DFT results

Within WC, Pt₃Pd₃FeMn (space group P2/m) is found to have a density of states within about 0.2 eV of the Fermi level of 0.772 states/eV per atom, a spin polarisation near the Fermi level of -1.10 % and a largest spin moment on one atom of 3.643 μB. Ag₃Pt (space group Pnnm) was studied in vdW-DF-cx, where its density of states within about 0.2 eV of the Fermi level equals 0.369 states/eV per atom. Nb₂PbBaO₆ (space group P4/mmm) was studied in DFT-PBE, where its density of states within about 0.2 eV of the Fermi level equals 0.298 states/eV per atom. NdLaAg₂O₄ (space group I-4m2) was studied in DFT-PBEsol (remark: doubtful), where its density of states within about 0.2 eV of the Fermi level equals 0.287 states/eV per atom and its spin polarisation near the Fermi level equals 86.54 %. AlSnCu (space group Fmmm) was studied in DFT-PBEsol, where its density of states within about 0.2 eV of the Fermi level equals 0.378 states/eV per atom. Within DFT-PBEsol, VTiP₂ (space group Imm2) ((010) biaxial strain, ε = +2.4%) (remark: doubtful: the smearing may have much effect on the result) is found to have a density of states within about 0.2 eV of the Fermi level of 0.968 states/eV per atom, a mean Fermi velocity of 1.757 10⁵ m/s and a largest spin moment on one atom of 0.000 μB. Within DFT-r2SCAN, Nb₄CNS₂ (space group P-3m1) is found to have a density of states within about 0.2 eV of the Fermi level of 0.516 states/eV per atom. In₅AuNi₂Pd₂ (space group Pm) ((001) biaxial strain, ε = -1%) was studied in DFT-PBE (remark: doubtful), where its density of states within about 0.2 eV of the Fermi level equals 0.407 states/eV per atom.